Simulation summary

formula & case & theory & remark & result \\
\hline
gas-phase DEA reaction HfH2Cl2 + e⁻ → HfHCl2 + H⁻ & - & CCSD(T)//ωB97X-D3(BJ) & not checked against measurements & 0 K thermochemical threshold energy 2.58 eV \\
a-TiO2 & reaction Ti-O + NH3 → Ti-NH2 + H-O of one molecule with one Ti-O bond, at one 1.92 Å bond picked as typical, with the attacked Ti bonded to 6 O, and the leaving O to 3 Ti at angles of 97° and 155° to the bond & rev-vdW-DF2 on r2SCAN+rVV10 geometries & barely checked against measurements; a learned potential made the glass; other bonds change too; probably about 0.2 eV too low, to judge by coupled cluster on molecules; the search is unsure in glasses with a metal; the attacked bond doesn't fully break & energy of the activated complex relative to the free gas and the bare glass 2.22 eV; ETS − E(lowest state of the molecule beside the bond) 0.58 eV \\
amorphous SiO2 surface at a coverage of 4.1 OH per nm² & N atom (in C6H16NSi; bonded to 2 C and Si; accepting an H bond from O) of the adsorbed product of the step O-H* + SiMe3(NEt2) → O-SiMe2(NEt2)* + CH4, coverage 0.69 per nm² & HSE06 ΔSCF on r2SCAN+rVV10 geometries & its lab check passed, but had no case like this; one small patch, and a learned potential made the glass; the surface is metastable, as it has a lower form; the product may have lower forms & binding energy Eb of the nitrogen 1s level with respect to the vacuum level of the surface without adsorbates (calibrated to one measured line) 404.15 eV \\
Mg on Sn's site in free-standing monolayer 1T-SnS2 & - & r2SCAN+rVV10 & one charge is never the lowest in HSE06 (negative U); such values missed their lab check & acceptor ionization energy (0/-1) 1.54 eV; trap depth Ec − Et (0/-1) 0.41 eV; (0/-1) transition level referenced to vacuum -5.57 eV; trap level Et − Ev (-1/-2) 1.28 eV; trap depth Ec − Et (-1/-2) 0.67 eV; (-1/-2) transition level referenced to vacuum -5.83 eV \\